crystal & symmetry & method & remark & electron effective mass [m₀] \\
\hline
MgPb3S4 & P3m1 & EV93 & - & 0.63 \\
BaCdO2 & P3121 & r2SCAN & - & 0.42 \\
Hf2SSe5Zr & Cm & PBEsol & - & 0.39 \\
InGaAs2O8 & Immm & LDA & - & 0.20 \\
ordered Ge0.7Si0.3 & Imm2 & vdW-DF3-opt2 & doubtful & 0.23 \\
As2IrLiO6 & R3 & HSE06 & doubtful: it relaxed to a cell whose proportions differ from the given one's by over 8% & 1.58 \\
O8SiSn6 & F-43m & rVV10 & - & 0.46 \\
Mg4ZnS2Te2Se & Cm & PBEsol & - & 0.19 \\
Br5K2STa & I4mm & r2SCAN & doubtful & 1.19 \\
InSbS3 & Pmn21 & rVV10 & - & 0.46 \\
InGaTeS5 & P1 & r2SCAN & - & 1.11 \\
BeCdZn3Se5 & Imm2 & PBEsol & - & 0.11 \\
InO3Sc & Pnma & PBEsol & - & 0.42 \\
Cd2SiGePAs3 & P1 & r2SCAN & - & 0.07 \\
CsLiSnCl6 & P312 & PBEsol & - & 1.07 \\
Sr2TiGeO6 & Fm-3m & r2SCAN & doubtful & 1.65 \\
InO4ScZn & Imma & r²SCAN+D3(BJ) & - & 0.30 \\
K2Li4BiSb & Pmm2 & r2SCAN & - & 0.22 \\
AlGe2In3S2 & C2 & TASK & - & 0.12 \\
GeS3Sb & R-3 & optPBE-vdW & - & 0.20 \\
Ag2SnCdCl6 & R3 & LDA & - & 0.83 \\
RuSeTe & Pmn21 & mTASK & - & 0.75 \\
Al3As5BGa & Imm2 & PBEsol & - & 0.19 \\
ZnCdHg2S4 & I-4 & PBEsol & - & 0.05 \\